| Crystal | Symmetry | Functional | Result |
|---|---|---|---|
| Ba$_2$Pd$_4$AgGa$_3$ | #115 | r2SCAN meta-GGA | mean Bader charge on barium atoms 1.28 e; mean Bader charge on palladium atoms -0.75 e; mean Bader charge on silver atoms -0.18 e; mean Bader charge on gallium atoms 0.20 e |
| Y$_6$Ag$_3$Al | #11 | r2SCAN meta-GGA | mean Bader charge on yttrium atoms 1.34 e; mean Bader charge on silver atoms -1.95 e; mean Bader charge on aluminum atoms -2.22 e |
| Hf$_5$S$_8$ | #166 | r2SCAN meta-GGA | mean Bader charge on hafnium atoms 2.04 e; mean Bader charge on sulfur atoms -1.27 e |
| Th$_3$BSe$_2$ | #12 | r²SCAN+rVV10 | mean Bader charge on thorium atoms 1.70 e; mean Bader charge on boron atoms -2.22 e; mean Bader charge on selenium atoms -1.45 e |
| YMoFe | R-3m | r2SCAN meta-GGA | mean Bader charge on yttrium atoms 1.45 e; mean Bader charge on molybdenum atoms -0.77 e; mean Bader charge on iron atoms -0.69 e |
| CeMgSbN | #129 | r2SCAN meta-GGA | mean Bader charge on cerium atoms 1.96 e; mean Bader charge on magnesium atoms 1.53 e; mean Bader charge on antimony atoms -2.03 e; mean Bader charge on nitrogen atoms -1.46 e |
| RhPSe | #29 | r2SCAN meta-GGA | mean Bader charge on rhodium atoms 0.14 e; mean Bader charge on phosphorus atoms 0.15 e; mean Bader charge on selenium atoms -0.29 e |
| Ba$_2$GeS$_4$ | #40 | r²SCAN+rVV10 | mean Bader charge on barium atoms 1.51 e; mean Bader charge on germanium atoms 1.41 e; mean Bader charge on sulfur atoms -1.11 e |